Simulation summary

r2SCAN+rVV10 predicts that BaCaS2 in P4/nmm has a theoretical minimum direct band gap of 2.45 eV.
r²SCAN gives LaRh₄Ir₂ in #139 a 5d-projected electron count per La site in the occupied bands of 2.2, an occupied La 5d band centre relative to E_F of -3.04 eV, a 4f-projected electron count per La site in the occupied bands of 0.3, an occupied La 4f band centre relative to E_F of -2.02 eV, a 4d-projected electron count per Rh site in the occupied bands of 8.2 and an occupied Rh 4d band centre relative to E_F of -2.66 eV.
r²SCAN predicts that Nb₁₄WSb in #65 has a ρ × λ (worst axis) of 16.3 ×10⁻¹⁶ Ω m².
r²SCAN predicts that Li₃Cu₂W₄O₁₆ in #1 has an average Bader charge of Li of 0.91 e, an average Bader charge of Cu of 1.38 e, an average Bader charge of W of 3.09 e and an average Bader charge of O of -1.12 e.
r²SCAN gives Sc₂ZrNi₄Ge₂Si₂ in #71 a main component V_zz of the EFG tensor at Ge of 8.19 ×10²¹ V/m², a η of the EFG at Ge of 0.26, an absolute value of the nuclear quadrupole coupling constant of germanium of 38.8 MHz, a highest-frequency Ge NQR line of 6.43 MHz, a main component V_zz of the EFG tensor at Si of -1.99 ×10²¹ V/m² and a η of the EFG at Si of 0.60.
r2SCAN shifted to the HSE06 gap gives monoclinic neodymium niobate a refractive index in the long-wavelength limit of 2.08, an electronic contribution to the dielectric constant of 4.32, a real refractive index (589 nm) of 2.12, a static electronic birefringence of 0.091, a Δn at 589 nm of 0.100 and an Abbe value of 37.
r²SCAN predicts that Zr₂WB₆ in #191 has a plasma frequency of 6.37 eV, a √⟨v_F²⟩ of 7.56 ×10⁵ m/s, an interconnect figure of merit ρλ of 9.58 ×10⁻¹⁶ Ω m², a lowest Drude plasma frequency of 6.25 eV, a largest intraband plasma frequency of 6.43 eV and a product of bulk resistivity and mean free path (ρ_0λ) along the optimal axis of 9.57 ×10⁻¹⁶ Ω m².
r2SCAN+rVV10 shifted to the HSE06 gap predicts that In₂Te₅ (diindium pentatelluride) in #12 has a refractive index in the long-wavelength limit of 3.56, an electronic contribution to the dielectric constant of 12.7, a real refractive index (589 nm) of 5.11, a static electronic birefringence of 0.854, a Δn at 589 nm of 2.572 and an E_onset (direct absorption, α = 1/μm) of 1.64 eV.
r2SCAN shifted to the HSE06 gap predicts that Hf2RhIrAs2 in Pm has a refractive index in the long-wavelength limit of 4.02, an electronic contribution to the dielectric constant of 16.2, a real refractive index (589 nm) of 4.24, a static electronic birefringence of 0.009, a Δn at 589 nm of 0.017 and an E_onset (direct absorption, α = 1/μm) of 0.61 eV.
r2SCAN+rVV10 predicts that NaYPaS₄ in #74 has a hole mass along the b-axis of 7.3 mₑ.
r2SCAN+U+rVV10 predicts that CsKVCl6 in Cm has an average Bader charge of Cs of 0.87 e, an average Bader charge of K of 0.90 e, an average Bader charge of V of 1.95 e and an average Bader charge of Cl of -0.62 e.
r²SCAN gives RhPt₃Sn₂ in #26 an interband ε_2 at 0.5 eV of 71, an interband ε_2 at 0.75 eV of 38, an interband ε_2 at 1 eV of 29, an interband ε_2 at 1.25 eV of 36, an interband ε_2 at 1.5 eV of 33 and an interband ε_2 at 2 eV of 20.